First-principles data

Q: What does r2SCAN meta-GGA give for the 119Sn Mössbauer resonance in rhombohedral ScV6Sn4 [No. 166]?
A: The mean IS (vs. CaSnO3 or SnO2) is 1.66 mm/s.

Q: What does r2SCAN meta-GGA give for tetragonal La8RhPt5 [No. 82]?
A: The average Bader volume per La atom is 23.2 Å³, the average Bader volume per Rh atom is 30.5 Å³ and the average Bader volume per Pt atom is 32.8 Å³.

Q: What does r2SCAN meta-GGA give for Ti3ZnAl2 [P4/mmm]?
A: The titanium 3d occupation number per atom is 3.0, the occupied Ti 3d band center relative to the Fermi level is -1.58 eV, the zinc 3d occupation number per atom is 9.9, the occupied Zn 3d band center relative to the Fermi level is -7.35 eV, the aluminum 3p occupation number per atom is 2.5 and the occupied Al 3p band center relative to the Fermi level is -3.10 eV.

Task: estimate the r2SCAN meta-GGA result for orthorhombic CoNi3P2 [No. 72].
Answer: reflectance at 450 nm 50 %, reflectance at 550 nm 48 %, reflectance at 633 nm 51 % and reflectance at 650 nm 52 %